First-principles data

formula	space group	theory	result
ScBe3As3	R-3	DFT (r2SCAN)	density of states effective mass for electrons 1.9 m_0; conduction-band effective DOS at 300 K 6.7e+19 cm⁻³; energy separation to the next conduction band 0.28 eV; effective mass of holes 0.23 m_0; density of states effective mass of holes 0.48 m_0; effective density of states in the valence band at 300 K 8.4e+18 cm⁻³
Rb2AgInAs2	Ibam	r²SCAN+rVV10	density of states effective mass for electrons 0.12 m_0; conduction-band effective DOS at 300 K 9.9e+17 cm⁻³; energy separation to the next conduction band 0.20 eV; effective mass of holes 0.69 m_0; density of states effective mass of holes 1.8 m_0; effective density of states in the valence band at 300 K 6e+19 cm⁻³
LuCrO2	P2/c	r²SCAN+U	density of states effective mass for electrons 1.3 m_0; conduction-band effective DOS at 300 K 3.7e+19 cm⁻³; CB1–CB2 separation within the CBM spin channel 0.42 eV; effective mass of holes 0.85 m_0; density of states effective mass of holes 1.1 m_0; effective density of states in the valence band at 300 K 2.8e+19 cm⁻³
SiP4H8	P21/c	r²SCAN+rVV10	density of states effective mass for electrons 3.5 m_0; conduction-band effective DOS at 300 K 1.6e+20 cm⁻³; energy separation to the next conduction band 0.00 eV; effective mass of holes 3.4 m_0; density of states effective mass of holes 6.1 m_0; effective density of states in the valence band at 300 K 3.8e+20 cm⁻³
Rb4Mg3SnCl12	Im-3m	r²SCAN+rVV10	density of states effective mass for electrons 5.8 m_0; conduction-band effective DOS at 300 K 3.5e+20 cm⁻³; energy separation to the next conduction band 0.00 eV; effective mass of holes 2.7 m_0; density of states effective mass of holes 2.6 m_0; effective density of states in the valence band at 300 K 1.1e+20 cm⁻³
Ba4SnS5	I4	r²SCAN+rVV10	density of states effective mass for electrons 0.60 m_0; conduction-band effective DOS at 300 K 1.2e+19 cm⁻³; energy separation to the next conduction band 0.40 eV; effective mass of holes 1.3 m_0; density of states effective mass of holes 6.4 m_0; effective density of states in the valence band at 300 K 4.1e+20 cm⁻³
C8H5NO5	P21/c	r²SCAN+rVV10	density of states effective mass for electrons 16 m_0; conduction-band effective DOS at 300 K 1.5e+21 cm⁻³; energy separation to the next conduction band 0.00 eV; effective mass of holes 8.2 m_0; density of states effective mass of holes 11 m_0; effective density of states in the valence band at 300 K 9.2e+20 cm⁻³
cesium hexachlorouranate(IV)	P-3m1	r²SCAN+U	density of states effective mass for electrons 11 m_0; conduction-band effective DOS at 300 K 9.6e+20 cm⁻³; CB1–CB2 separation within the CBM spin channel 0.00 eV; energy distance to the bottom of the conduction band of opposite spin 0.92 eV; effective mass of holes 14 m_0; density of states effective mass of holes 5.3 m_0
lanthanum disilicate	P1	DFT (r2SCAN)	density of states effective mass for electrons 6.9 m_0; conduction-band effective DOS at 300 K 4.5e+20 cm⁻³; energy separation to the next conduction band 0.11 eV; effective mass of holes 7.4 m_0; density of states effective mass of holes 8.7 m_0; effective density of states in the valence band at 300 K 6.4e+20 cm⁻³
AgCdCl3	C2/m	r²SCAN+rVV10	density of states effective mass for electrons 0.34 m_0; conduction-band effective DOS at 300 K 5e+18 cm⁻³; energy separation to the next conduction band 1.73 eV; effective mass of holes 7.9 m_0; density of states effective mass of holes 14 m_0; effective density of states in the valence band at 300 K 1.3e+21 cm⁻³
Ti3Pd4Sb4	I-42m	DFT (r2SCAN)	density of states effective mass for electrons 3.6 m_0; conduction-band effective DOS at 300 K 1.7e+20 cm⁻³; energy separation to the next conduction band 0.00 eV; effective mass of holes 0.94 m_0; density of states effective mass of holes 2.8 m_0; effective density of states in the valence band at 300 K 1.2e+20 cm⁻³
Sr6As2PI3	C2/m	r²SCAN+rVV10	density of states effective mass for electrons 1.0 m_0; conduction-band effective DOS at 300 K 2.7e+19 cm⁻³; energy separation to the next conduction band 0.43 eV; effective mass of holes 3.4 m_0; density of states effective mass of holes 5.1 m_0; effective density of states in the valence band at 300 K 2.9e+20 cm⁻³
Rb3KVCl6	R-3c	r²SCAN+U+rVV10	density of states effective mass for electrons 8.6 m_0; conduction-band effective DOS at 300 K 6.3e+20 cm⁻³; CB1–CB2 separation within the CBM spin channel 0.00 eV; density of states effective mass of holes 29 m_0; effective density of states in the valence band at 300 K 3.9e+21 cm⁻³; splitting between the top valence band and the next same-spin band 0.00 eV
Tl2Cr2TiSe6	C2/m	r²SCAN+rVV10	density of states effective mass for electrons 2.0 m_0; conduction-band effective DOS at 300 K 7.2e+19 cm⁻³; CB1–CB2 separation within the CBM spin channel 0.07 eV; energy distance to the bottom of the conduction band of opposite spin 0.07 eV; effective mass of holes 0.48 m_0; density of states effective mass of holes 0.79 m_0
KTlHfF6	P-31c	DFT (r2SCAN)	density of states effective mass for electrons 1.0 m_0; conduction-band effective DOS at 300 K 2.6e+19 cm⁻³; energy separation to the next conduction band 1.32 eV; effective mass of holes 1.8 m_0; density of states effective mass of holes 1.7 m_0; effective density of states in the valence band at 300 K 5.3e+19 cm⁻³
BiCdS2Cl	Pnma	DFT (r2SCAN)	density of states effective mass for electrons 0.79 m_0; conduction-band effective DOS at 300 K 1.8e+19 cm⁻³; energy separation to the next conduction band 0.00 eV; effective mass of holes 2.4 m_0; density of states effective mass of holes 3.4 m_0; effective density of states in the valence band at 300 K 1.6e+20 cm⁻³